At the HSE06 with spin–orbit coupling level, mobile electrons in MgSiO3 post-perovskite [Cmcm, No. 63] shows a Seebeck coefficient at 900 K (doping 1e+18 per cm³) of -517 μV/K, a Seebeck coefficient at 900 K (doping 1e+19 per cm³) of -321 μV/K and a Seebeck coefficient at 900 K (doping 1e+20 per cm³) of -142 μV/K. According to r2SCAN with spin–orbit coupling, mobile electrons in yttrium aluminum sulfide (YAlS3) [Pnma, No. 62] has a Seebeck coefficient at 900 K (doping 1e+18 per cm³) of -750 μV/K, a Seebeck coefficient at 900 K (doping 1e+19 per cm³) of -552 μV/K, a Seebeck coefficient at 900 K (doping 1e+20 per cm³) of -355 μV/K and a Seebeck coefficient at 900 K (doping 1e+21 per cm³) of -165 μV/K. At the r2SCAN with spin–orbit coupling level, mobile electrons in defect chalcopyrite ZnGa2Te4 shows a Seebeck coefficient at 900 K (doping 1e+18 per cm³) of -640 μV/K, a Seebeck coefficient at 900 K (doping 1e+19 per cm³) of -448 μV/K, a Seebeck coefficient at 900 K (doping 1e+20 per cm³) of -260 μV/K and a Seebeck coefficient at 900 K (doping 1e+21 per cm³) of -113 μV/K. According to HSE06 with spin–orbit coupling, free holes in aluminum vanadium oxide (AlVO4) [P6_3mc, No. 186] has a Seebeck coefficient at 900 K (doping 1e+18 per cm³) of 854 μV/K, a Seebeck coefficient at 900 K (doping 1e+19 per cm³) of 656 μV/K, a Seebeck coefficient at 900 K (doping 1e+20 per cm³) of 457 μV/K and a Seebeck coefficient at 900 K (doping 1e+21 per cm³) of 258 μV/K. According to r2SCAN with spin–orbit coupling, free holes in cubic Ba2CaWO6 has a Seebeck coefficient at 900 K (doping 1e+18 per cm³) of 859 μV/K, a Seebeck coefficient at 900 K (doping 1e+19 per cm³) of 660 μV/K, a Seebeck coefficient at 900 K (doping 1e+20 per cm³) of 462 μV/K and a Seebeck coefficient at 900 K (doping 1e+21 per cm³) of 263 μV/K. According to HSE06 with spin–orbit coupling, holes in SbAsTe3 [C2/m] has a Seebeck coefficient at 900 K (doping 1e+18 per cm³) of -67 μV/K, a Seebeck coefficient at 900 K (doping 1e+19 per cm³) of 75 μV/K, a Seebeck coefficient at 900 K (doping 1e+20 per cm³) of 233 μV/K and a Seebeck coefficient at 900 K (doping 1e+21 per cm³) of 122 μV/K. At the r2SCAN with spin–orbit coupling level, free holes in scandium aluminum oxide (ScAlO3) [P2_1/m, No. 11] shows a Seebeck coefficient at 900 K (doping 1e+18 per cm³) of 874 μV/K, a Seebeck coefficient at 900 K (doping 1e+19 per cm³) of 676 μV/K, a Seebeck coefficient at 900 K (doping 1e+20 per cm³) of 477 μV/K and a Seebeck coefficient at 900 K (doping 1e+21 per cm³) of 280 μV/K. At the HSE06 with spin–orbit coupling level, free holes in Au1 I1 Te1 [P2_1/c, No. 14] shows a Seebeck coefficient at 900 K (doping 1e+18 per cm³) of 556 μV/K, a Seebeck coefficient at 900 K (doping 1e+19 per cm³) of 486 μV/K, a Seebeck coefficient at 900 K (doping 1e+20 per cm³) of 293 μV/K and a Seebeck coefficient at 900 K (doping 1e+21 per cm³) of 125 μV/K. At the HSE06 with spin–orbit coupling level, mobile electrons in Ag1 Hg1 Sb1 Se2 [P2_1/m, No. 11] shows a Seebeck coefficient at 900 K (doping 1e+18 per cm³) of -91 μV/K, a Seebeck coefficient at 900 K (doping 1e+19 per cm³) of -209 μV/K, a Seebeck coefficient at 900 K (doping 1e+20 per cm³) of -306 μV/K and a Seebeck coefficient at 900 K (doping 1e+21 per cm³) of -117 μV/K. According to HSE06 with spin–orbit coupling, mobile electrons in tantalum nickel sulfide (Ta2Ni3S8) [Pbam, No. 55] has a Seebeck coefficient at 900 K (doping 1e+18 per cm³) of -600 μV/K, a Seebeck coefficient at 900 K (doping 1e+19 per cm³) of -481 μV/K, a Seebeck coefficient at 900 K (doping 1e+20 per cm³) of -285 μV/K and a Seebeck coefficient at 900 K (doping 1e+21 per cm³) of -98 μV/K. According to HSE06 with spin–orbit coupling, mobile electrons in O6 Sn1 Te1 Zn1 [P321, No. 150] has a Seebeck coefficient at 900 K (doping 1e+18 per cm³) of -472 μV/K, a Seebeck coefficient at 900 K (doping 1e+19 per cm³) of -277 μV/K and a Seebeck coefficient at 900 K (doping 1e+20 per cm³) of -111 μV/K. According to HSE06 with spin–orbit coupling, holes in Sr3GaP3 [Cmce] has a Seebeck coefficient at 900 K (doping 1e+18 per cm³) of 697 μV/K, a Seebeck coefficient at 900 K (doping 1e+19 per cm³) of 501 μV/K, a Seebeck coefficient at 900 K (doping 1e+20 per cm³) of 308 μV/K and a Seebeck coefficient at 900 K (doping 1e+21 per cm³) of 138 μV/K. At the r2SCAN with spin–orbit coupling level, mobile electrons in bismuth zinc titanium oxide (Bi2ZnTiO6) [Cm, No. 8] shows a Seebeck coefficient at 900 K (doping 1e+18 per cm³) of -561 μV/K, a Seebeck coefficient at 900 K (doping 1e+19 per cm³) of -364 μV/K, a Seebeck coefficient at 900 K (doping 1e+20 per cm³) of -186 μV/K and a Seebeck coefficient at 900 K (doping 1e+21 per cm³) of -109 μV/K. At the r2SCAN with spin–orbit coupling level, free holes in In1 La1 O6 Te1 [P312, No. 149] shows a Seebeck coefficient at 900 K (doping 1e+18 per cm³) of 873 μV/K, a Seebeck coefficient at 900 K (doping 1e+19 per cm³) of 674 μV/K, a Seebeck coefficient at 900 K (doping 1e+20 per cm³) of 476 μV/K and a Seebeck coefficient at 900 K (doping 1e+21 per cm³) of 278 μV/K. According to r2SCAN with spin–orbit coupling, free holes in B1 P1 Se4 [I-4, No. 82] has a Seebeck coefficient at 900 K (doping 1e+18 per cm³) of 640 μV/K, a Seebeck coefficient at 900 K (doping 1e+19 per cm³) of 444 μV/K, a Seebeck coefficient at 900 K (doping 1e+20 per cm³) of 267 μV/K and a Seebeck coefficient at 900 K (doping 1e+21 per cm³) of 148 μV/K. According to r2SCAN with spin–orbit coupling, mobile electrons in gamma-GeSe [P6_3mc, No. 186] (remark: The undoped crystal's own electrons and holes change the coefficient by 10 μV/K or more up to 10¹⁹ per cm³ at 300 K, up to 10²⁰ at 600 K and up to 10²⁰ at 900 K, and the second set's often at heavier doping and lower temperature too. Those values hang on the gap, and on giving electrons and holes the same relaxation time. r2SCAN usually makes a gap too narrow. HSE06 gives these bands a gap of 0.21 eV) has a Seebeck coefficient at 900 K (doping 1e+18 per cm³) of -88 μV/K, a Seebeck coefficient at 900 K (doping 1e+19 per cm³) of -103 μV/K, a Seebeck coefficient at 900 K (doping 1e+20 per cm³) of -186 μV/K and a Seebeck coefficient at 900 K (doping 1e+21 per cm³) of -118 μV/K. At the HSE06 with spin–orbit coupling level, mobile electrons in B3 O6 Sb1 [C2, No. 5] shows a Seebeck coefficient at 900 K (doping 1e+18 per cm³) of -635 μV/K, a Seebeck coefficient at 900 K (doping 1e+19 per cm³) of -437 μV/K, a Seebeck coefficient at 900 K (doping 1e+20 per cm³) of -245 μV/K and a Seebeck coefficient at 900 K (doping 1e+21 per cm³) of -96 μV/K. According to r2SCAN with spin–orbit coupling, free holes in alpha-BeCl2 has a Seebeck coefficient at 900 K (doping 1e+18 per cm³) of 816 μV/K, a Seebeck coefficient at 900 K (doping 1e+19 per cm³) of 618 μV/K, a Seebeck coefficient at 900 K (doping 1e+20 per cm³) of 419 μV/K and a Seebeck coefficient at 900 K (doping 1e+21 per cm³) of 223 μV/K. According to HSE06 with spin–orbit coupling, mobile electrons in barium copper selenide (BaCu2Se2) [I4/mmm, No. 139] has a Seebeck coefficient at 900 K (doping 1e+18 per cm³) of -582 μV/K, a Seebeck coefficient at 900 K (doping 1e+19 per cm³) of -388 μV/K, a Seebeck coefficient at 900 K (doping 1e+20 per cm³) of -196 μV/K and a Seebeck coefficient at 900 K (doping 1e+21 per cm³) of -69 μV/K. At the HSE06 with spin–orbit coupling level, free holes in Al3 B1 C1 [P6_3/mmc, No. 194] shows a Seebeck coefficient at 900 K (doping 1e+18 per cm³) of 562 μV/K, a Seebeck coefficient at 900 K (doping 1e+19 per cm³) of 473 μV/K, a Seebeck coefficient at 900 K (doping 1e+20 per cm³) of 278 μV/K and a Seebeck coefficient at 900 K (doping 1e+21 per cm³) of 100 μV/K. At the HSE06 with spin–orbit coupling level, mobile electrons in strontium arsenide (SrAs) [P-62m, No. 189] shows a Seebeck coefficient at 900 K (doping 1e+18 per cm³) of -323 μV/K, a Seebeck coefficient at 900 K (doping 1e+19 per cm³) of -360 μV/K, a Seebeck coefficient at 900 K (doping 1e+20 per cm³) of -197 μV/K and a Seebeck coefficient at 900 K (doping 1e+21 per cm³) of -88 μV/K. At the r2SCAN with spin–orbit coupling level, mobile electrons in aluminum bismuth arsenide (Al2BiAs) [I-42d, No. 122] (remark: The undoped crystal's own electrons and holes change the coefficient by 10 μV/K or more up to 10¹⁸ per cm³ at 900 K, and the second set's often at heavier doping and lower temperature too. Those values hang on the gap, and on giving electrons and holes the same relaxation time. r2SCAN usually makes a gap too narrow. HSE06 gives these bands a gap of 1.08 eV) shows a Seebeck coefficient at 900 K (doping 1e+18 per cm³) of -597 μV/K, a Seebeck coefficient at 900 K (doping 1e+19 per cm³) of -423 μV/K, a Seebeck coefficient at 900 K (doping 1e+20 per cm³) of -240 μV/K and a Seebeck coefficient at 900 K (doping 1e+21 per cm³) of -112 μV/K. According to r2SCAN with spin–orbit coupling, mobile electrons in barium zirconium oxide (Ba2Zr7O16) [R-3, No. 148] has a Seebeck coefficient at 900 K (doping 1e+18 per cm³) of -754 μV/K, a Seebeck coefficient at 900 K (doping 1e+19 per cm³) of -556 μV/K, a Seebeck coefficient at 900 K (doping 1e+20 per cm³) of -357 μV/K and a Seebeck coefficient at 900 K (doping 1e+21 per cm³) of -160 μV/K. According to r2SCAN with spin–orbit coupling, mobile electrons in barium silicide (Ba3Si4) [P4_2/mnm, No. 136] (remark: The undoped crystal's own electrons and holes change the coefficient by 10 μV/K or more up to 10¹⁹ per cm³ at 300 K, up to 10²⁰ at 600 K and up to 10²⁰ at 900 K, and the second set's often at heavier doping and lower temperature too. Those values hang on the gap, and on giving electrons and holes the same relaxation time. r2SCAN usually makes a gap too narrow. HSE06 gives these bands a gap of 0.33 eV) has a Seebeck coefficient at 900 K (doping 1e+18 per cm³) of -129 μV/K, a Seebeck coefficient at 900 K (doping 1e+19 per cm³) of -132 μV/K, a Seebeck coefficient at 900 K (doping 1e+20 per cm³) of -155 μV/K and a Seebeck coefficient at 900 K (doping 1e+21 per cm³) of -100 μV/K.